unsupported 6-cation-layer Hf0.5Zr0.5O2 (001) slab cleaved from the monoclinic P21/c phase, layer-by-layer Hf/Zr alternation, 2 O-to-NH substitution(s) per surface in a 27 Å² cell | HSE06 on r²SCAN+rVV10 geometries (remark: not checked against measurements) | surface energy (mean of both faces, relative to the crystal and free NH3 and H2O at 0 K) 2.69 J/m² | energy relative to the bulk monoclinic (P21/c) phase and free NH3 and H2O at 0 K 745.0 meV per cation | energy of the crystal that it was cut from relative to the bulk monoclinic (P21/c) phase 0.1 meV per cation | energy change from the bare film (per O replaced by NH, taking up NH3 and giving off H2O, negative if favorable) 0.955 eV
a free-standing (100) film of 6 cation layers cut from antipolar orthorhombic (Pbca) ZrO2, indexed on a 10.1 × 5.3 × 5.1 Å cell, at -3% biaxial strain, bare | HSE06 on r²SCAN+rVV10 geometries (remark: not checked against measurements) | surface energy (mean of both faces, relative to the equally strained crystal) 1.78 J/m² | energy relative to the bulk monoclinic (P21/c) phase without strain 595.8 meV per cation | energy of the equally strained crystal that it was cut from relative to the bulk monoclinic (P21/c) phase without strain 129.1 meV per cation | magnitude of the difference between its faces' vacuum levels 0.01 eV
a free-standing (100) film of 6 cation layers cut from monoclinic (P21/c) HfO2, 1×2 cell, bare | one-shot HSE06 on r²SCAN+rVV10 orbitals and geometries (remark: not checked against measurements) | surface energy (mean of both faces) 1.83 J/m² | energy relative to the bulk monoclinic (P21/c) phase 516.7 meV per cation